First-principles data

Y8Cu3Au3Zn2 (space group #139) | HISS | DOS within ~0.4 eV of EF: 0.487 states/eV per atom
ScNiZn4 (space group #51) | r²SCAN+rVV10 | DOS within ~0.4 eV of EF: 0.454 states/eV per atom
Hf3S5Te (space group #156), substitutional I impurity at the S site (I_S) (site 3 of 5), 1 in 20 | LDA | DOS within ~0.4 eV of EF: 0.278 states/eV per atom
Pd9Sn2Bi (space group #123) | HSE06 | DOS within ~0.4 eV of EF: 0.269 states/eV per atom
Sr2Ir4InGe3 (space group P-4m2), neutral Ge-on-Ir antisite (site 1 of 3), 30-atom cell | HSE06 | DOS within ~0.4 eV of EF: 0.373 states/eV per atom
MgLa2Cu4Si3 (space group C222), Al substituting for Si (5-fold site), 1 in 9 | HSE06 | DOS within ~0.4 eV of EF: 0.377 states/eV per atom
WCr4Ga (space group F-43m), Cd substituting for Ga, 1 in 4 | WC | DOS within ~0.4 eV of EF: 0.678 states/eV per atom
Ca2PdCu4Ge3 (space group #115), neutral Ca-site vacancy (V_Ca), 30-atom cell | HSE06 | DOS within ~0.4 eV of EF: 0.335 states/eV per atom
SrIr5Zn7 (space group C2), neutral Ir-on-Zn antisite (next to 4 Ir and 6 Zn), 26-atom cell | HSE06 | DOS within ~0.4 eV of EF: 0.512 states/eV per atom
NbMo3Se7Te (space group #1) | rVV10 | DOS within ~0.4 eV of EF: 0.414 states/eV per atom
La3Ir7Pt2 (space group #12) | optB88-vdW | DOS within ~0.4 eV of EF: 0.804 states/eV per atom
ZrNbMoIr (space group #216) | PBEsol | DOS within ~0.4 eV of EF: 0.492 states/eV per atom | arithmetic mean of the Voigt and Reuss shear moduli: 99.10 GPa | Young's modulus (Voigt–Reuss–Hill average): 259.4 GPa | elastic constant C11: 398.5 GPa | elastic constant C12: 139.5 GPa | elastic constant C44: 82.77 GPa
SnSi5 (space group #36), substitutional Ga impurity at the Si site (Ga_Si) (site 2 of 5), 1 in 30 | r²SCAN | DOS within ~0.4 eV of EF: 0.072 states/eV per atom
HfV3Ga2N2 (space group #156) | LDA | DOS within ~0.4 eV of EF: 0.675 states/eV per atom
TiCuSb (space group #139) | HSE06 | DOS within ~0.4 eV of EF: 0.436 states/eV per atom
Mg7Au (space group Fm-3m), Li substituting for Mg (next to 12 Mg), 1 in 56 | r²SCAN (remark: doubtful) | DOS within ~0.4 eV of EF: 0.448 states/eV per atom
Mn3Fe2Co3 (space group #25) | PBEsol+SOC (remark: doubtful) | DOS within ~0.4 eV of EF: 1.296 states/eV per atom | max. atomic spin moment ms: 1.189 Bohr magnetons | maximum absolute local orbital moment: 0.030 Bohr magnetons
K3TiTa2O9 (space group #164), neutral Ti on the K site (site 1 of 2), 30 atoms per supercell | HSE06 | DOS within ~0.4 eV of EF: 0.095 states/eV per atom
Pd13Tl9 (space group #164) | LDA | DOS within ~0.4 eV of EF: 0.378 states/eV per atom
L12 TaRh3, substitutional Sr impurity at the Ta site (Sr_Ta), 1 in 8 | r²SCAN | DOS within ~0.4 eV of EF: 0.636 states/eV per atom
V2Pd9Ni (space group #123) | r²SCAN | DOS within ~0.4 eV of EF: 0.978 states/eV per atom | spin polarization near the Fermi level: 20.91 % | max. atomic spin moment ms: 1.559 Bohr magnetons
Sc6In2O (space group #225) | r²SCAN | DOS within ~0.4 eV of EF: 1.027 states/eV per atom
Ti2Si (space group #157), neutral H interstitial (H_i), 27-atom cell | r²SCAN-L | DOS within ~0.4 eV of EF: 0.625 states/eV per atom
Hf2Zr2S7Te (space group #6), substitutional Se impurity at the S site (Se_S) (site 3 of 7), 1 in 14 | r²SCAN+D3(BJ) | DOS within ~0.4 eV of EF: 0.134 states/eV per atom
Mg3YPd4 (space group #123), neutral Y-site vacancy (V_Y), 32-atom cell | PBEsol | DOS within ~0.4 eV of EF: 0.376 states/eV per atom
Mg3Ni8Sn (space group Cm) | HISS | DOS within ~0.4 eV of EF: 0.528 states/eV per atom
ScZr2Rh4Zn (space group #166) | r²SCAN+rVV10+SOC | DOS within ~0.4 eV of EF: 0.535 states/eV per atom
SrAg3Ga2 (space group P6/mmm), neutral Sr vacancy, 36-atom cell | HSE06 | DOS within ~0.4 eV of EF: 0.364 states/eV per atom
VW2TaS8 (space group #156), neutral W-site vacancy (v_W) (site 2 of 2), 36-atom cell | r²SCAN+D3(BJ) | DOS within ~0.4 eV of EF: 0.251 states/eV per atom | spin polarization near the Fermi level: -21.11 % | max. atomic spin moment ms: 0.979 Bohr magnetons
Co2Ni3Cu2 (space group #8) | vdW-DF-C09 | DOS within ~0.4 eV of EF: 1.101 states/eV per atom | spin polarization near the Fermi level: -60.46 % | max. atomic spin moment ms: 1.575 Bohr magnetons
ZrInSeS (space group #160), substitutional Nb impurity at the Zr site (Nb_Zr), 1 in 7 | rev-vdW-DF2 | DOS within ~0.4 eV of EF: 0.426 states/eV per atom
Pd7WAl16 (space group #123), far pair | PBEsol | DOS within ~0.4 eV of EF: 0.407 states/eV per atom | pair interaction energy E_int (negative values indicate attraction): -0.148 eV